| compound | symmetry | system | functional | remark | result | experimental value |
|---|---|---|---|---|---|---|
| tetragonal Hf2Au | I4/mmm | zirconium on the hafnium site, under -0.75% of biaxial strain in the (001) plane, 1 in 18 | AM05 | doubtful: it includes the strain energy of another functional's geometry | substitution energy 0.05 eV | - |
| monoclinic GaTe | C2/m | - | HSE06@PBE | - | computed smallest direct gap 1.307 eV | band gap 1.8 eV (layered, 0 K) |
| orthorhombic Ni2GeSi(100) surface | Pmn21 | 10.2 Å film | WC | doubtful: it includes the strain energy of another functional's geometry | surface energy 1.82 J/m2 | - |
| α-LiH2N | I-4 | neutral Li vacancy (4-fold site), 32-atom cell | r²SCAN | - | computed widest gap near the Fermi level 3.602 eV; computed gap between filled and empty levels 0.000 eV | - |
| A15 Mo3Os | - | gold on the osmium site, 1 in 8 | SevenNet-l3i5 (machine-learned potential) | - | substitution energy 0.88 eV | - |
| In2GaNAs2 | Imm2 | (100) surface, 3.9 Å film | WC | - | ionization energy 5.28 eV | - |
| tetragonal NiSi2(100) surface | I4/mcm | 5.5 Å film | r²SCAN | - | surface energy 1.16 J/m2 | - |
| rhombohedral AgBiAsI(11-20) surface | R3m | 10.4 Å film | PBE+D3(BJ) | doubtful: the cells may differ in a second way, such as a distortion that only some of them made, so their differences needn't come from the stated change | ionization energy 5.12 eV | - |
| body-centered cubic Nb(111) surface | - | 7.6 Å film | GGA-PBEsol | - | mean distance to the nearest neighbour 2.669 Å; distance between the film's outermost nuclei 5.990 Å; shortest distance between two atoms 2.581 Å | - |
| rhombohedral GeSi4 | R3m | neutral silicon antisite on the germanium site (site 2 of 2), 40-atom cell, Si-rich | GGA-PBE | doubtful: it includes the strain energy of another functional's geometry | formation energy 0.01 eV | - |
| anti-PbCl2-type Cs2Se(001) surface | - | 10.7 Å film | HSE06@PBE | - | computed smallest direct gap 2.375 eV | - |
| monoclinic Ta2Nb2Mo2C3 | C2/m | - | PET-MAD-S 1.6 (machine-learned potential) | - | lowest optical phonon at the zone centre (negative if imaginary) 115.1 cm⁻¹ | - |
| LiNbO3-type LiTaO3(11-20) surface | - | 5.1 Å film | PW91 | - | ionization energy 6.34 eV | - |
| YNbO4 | P2/c | (010) surface, 10.8 Å film | PBE0@PBE | - | electron affinity 2.72 eV | - |
| SnGeS2Se2 | C2/m | sheet, 1 layer | DFT-LDA | - | cleavage energy 0.20 J/m2 | - |
| Sn2CGe | Cm | Ga substituting for Sn (next to 1 C), 1 in 18 | RPBE | doubtful: it includes the strain energy of another functional's geometry | substitution energy -0.61 eV | - |